Compound  Space group  System  Functional  c-axis lattice thermal conductivity at 300 K from the Boltzmann transport equation with r2SCAN [W m⁻¹ K⁻¹]
BaSnTeO6  P312  temperature: 300  r²SCAN  3.79
Cs2CdTe2  Ibam  temperature: 300  r²SCAN+rVV10  0.96
MgTi(BO3)2  R-3  temperature: 300  r²SCAN  9.71
Mg2Si2C2O3  P-3m1  temperature: 300, grain: 20  r²SCAN  27.61